| Compound | Symmetry | Case | Theory | Remark | Result |
|---|---|---|---|---|---|
| baddeleyite (zirconia) | - | pair made of La on the Zr site and Nb on the Zr site (La_{Zr}–Nb_{Zr}), charge -1, spin 1/2, about C1 symmetry, nucleus: O with 1 Nb at 2.15 Å and 3 Zr at 2.16 to 2.27 Å, 2.15 Å from the atom with the most spin | HSE06 hybrid DFT | - | isotropic hyperfine interaction with the oxygen-17 nucleus 1.52 MHz; A_dip(¹⁷O) (A∥ = A_iso + 2A_dip) -3.04 MHz; ¹⁷O NQCC -1.05 MHz; η_EFG 0.81; net spin within the atom's Voronoi cell 0.026 electrons; p-orbital spin population in the atom's PAW sphere 0.005 electrons |
| alpha-quartz SiO2 | P3221 | S on O's site next to a vacancy of Si, charge -1, spin 1/2, about C1 symmetry, nucleus: O with 2 Si at 1.61 to 1.65 Å, 4.6 Å from the atom with the most spin | HSE06 hybrid DFT | this charge is never the stable one | isotropic hyperfine interaction with the oxygen-17 nucleus -3.68 MHz; A_dip(¹⁷O) (A∥ = A_iso + 2A_dip) -2.12 MHz; ¹⁷O NQCC -5.34 MHz; η_EFG 0.28; net spin within the atom's Voronoi cell 0.011 electrons; p-orbital spin population in the atom's PAW sphere 0.009 electrons |
| corundum (alumina) | - | pair made of Ca on the Al site and Cl on the O site (Ca_{Al}–Cl_{O}), charge +2, spin 1, about C1 symmetry, nucleus: O with 3 Al at 1.88 to 1.95 Å, 1 O at 2.13 Å and 1 Ca at 2.18 Å, 5.85 Å from the atom with the most spin | PBEsol on HSE06 geometries | - | isotropic hyperfine interaction with the oxygen-17 nucleus -22.2 MHz; A_dip(¹⁷O) (A∥ = A_iso + 2A_dip) -29.8 MHz; ¹⁷O NQCC -5.19 MHz; net spin within the atom's Voronoi cell 0.371 electrons |
| baddeleyite-type hafnium oxide | - | pair made of Sr on the Hf site and an O-site vacancy (Sr_{Hf}–V_{O}), charge +1, spin 1/2, on the O site with 3 Hf at a mean 2.08 Å, about C1 symmetry, nucleus: O with 3 Hf at 2.04 to 2.20 Å, 2.97 Å from the atom with the most spin | PBEsol on HSE06 geometries | this charge is never the stable one | isotropic hyperfine interaction with the oxygen-17 nucleus -1.77 MHz; A_dip(¹⁷O) (A∥ = A_iso + 2A_dip) -4.97 MHz; ¹⁷O NQCC 1.02 MHz; net spin within the atom's Voronoi cell 0.031 electrons |
| HZO (HfZrO4) | Pc, monoclinic | pair made of Ta on the Hf site and interstitial H (Ta_{Hf}–H_{i}), polar orthorhombic phase, Hf and Zr in alternate (001) planes, charge -1, spin 1/2, about C1 symmetry, nucleus: O with 1 Ta at 2.12 Å, 2 Zr at 2.19 to 2.23 Å and 1 Hf at 2.26 Å, 2.12 Å from the atom with the most spin | PBEsol on HSE06 geometries | - | isotropic hyperfine interaction with the oxygen-17 nucleus 1.01 MHz; A_dip(¹⁷O) (A∥ = A_iso + 2A_dip) -4.23 MHz; ¹⁷O NQCC 1.63 MHz; net spin within the atom's Voronoi cell 0.038 electrons |
| cubic yttrium oxide | - | pair made of N on the O site and N on the O site (N_{O}–N_{O}), charge +3, spin 1/2, about C1 symmetry, nucleus: O with 4 Y at 2.27 to 2.33 Å, 2.96 Å from the atom with the most spin | HSE06 hybrid DFT | - | isotropic hyperfine interaction with the oxygen-17 nucleus -2.04 MHz; A_dip(¹⁷O) (A∥ = A_iso + 2A_dip) -1.30 MHz; ¹⁷O NQCC 1.05 MHz; η_EFG 0.76; net spin within the atom's Voronoi cell 0.007 electrons; p-orbital spin population in the atom's PAW sphere 0.005 electrons |
| hexagonal La2O3 | P-3m1 | Ge on La's site next to N on O's site, charge +1, spin 1/2, on the O site with 4 La at a mean 2.39 Å, about C1 symmetry, nucleus: O with 5 La at 2.41 to 2.90 Å and 1 N at 2.75 Å, 2.75 Å from the atom with the most spin | r2SCAN on HSE06 geometries | this charge is never the stable one; in a test radical the isotropic part was over 25% off the all-electron value | isotropic hyperfine interaction with the oxygen-17 nucleus -31.4 MHz; A_dip(¹⁷O) (A∥ = A_iso + 2A_dip) -21.3 MHz |
| magnesium oxide (MgO) | - | pair made of Li on the Mg site and Na on the Mg site (Li_{Mg}–Na_{Mg}), charge 0, spin 1, about C2v symmetry, nucleus: O with 4 Mg at 2.03 to 2.15 Å and 1 Na at 2.27 Å, with the most spin, mean of 2 alike | r2SCAN on HSE06 geometries | HSE06, which gave the structure, may spread the hole too far; in a test radical the isotropic part was over 25% off the all-electron value | isotropic hyperfine interaction with the oxygen-17 nucleus -30.7 MHz; A_dip(¹⁷O) (A∥ = A_iso + 2A_dip) -41.8 MHz |
| HfSiO4 | I41/amd | La on Hf's site, charge +1, spin 1, about C1 symmetry, nucleus: O with 1 Si at 1.66 Å and 2 Hf at 2.19 to 2.29 Å, 2.25 Å from the atom with the most spin | PBEsol on HSE06 geometries | the defect's images may have set the spin's place | isotropic hyperfine interaction with the oxygen-17 nucleus -16.9 MHz; A_dip(¹⁷O) (A∥ = A_iso + 2A_dip) -24.8 MHz; net spin within the atom's Voronoi cell 0.311 electrons |
| monoclinic gallium oxide | - | pair made of Be on the Ga site and In on the Ga site (Be_{Ga}–In_{Ga}), charge 0, spin 1/2, on the Ga site with 4 O at a mean 1.84 Å and the Ga site with 6 O at a mean 2.00 Å, about C1 symmetry, nucleus: O with 3 Ga at 1.85 to 1.94 Å, 2.77 Å from the atom with the most spin | PBEsol on HSE06 geometries | - | isotropic hyperfine interaction with the oxygen-17 nucleus -0.73 MHz; A_dip(¹⁷O) (A∥ = A_iso + 2A_dip) -3.86 MHz; ¹⁷O NQCC 6.72 MHz; net spin within the atom's Voronoi cell 0.022 electrons |
| zinc oxide (ZnO) | - | pair made of Ag on the Zn site and N on the O site (Ag_{Zn}–N_{O}), charge +2, spin 1, about Cs symmetry, nucleus: O with 1 N at 1.26 Å and 2 Zn at 2.11 Å, 1.26 Å from the atom with the most spin | r2SCAN on HSE06 geometries | in a test radical the isotropic part was over 25% off the all-electron value | isotropic hyperfine interaction with the oxygen-17 nucleus -34.0 MHz; A_dip(¹⁷O) (A∥ = A_iso + 2A_dip) 21.1 MHz |